* (110)-oriented tetragonal Zr2CN surface in P4/mmm, #123, 9.2 Å thin film: LDA electron work function 3.5 eV